Simulation summary

Sr2OPo in P4/nmm, no. 129, +3% shear strain between [001] and [110] by DFT-HSE06 → calculated E_gap 2.61 eV
Sn4CuNi in P4/mmm, no. 123, +1.2% shear strain between [110] and [001] by DFT-PBEsol → calculated E_gap 0.00 eV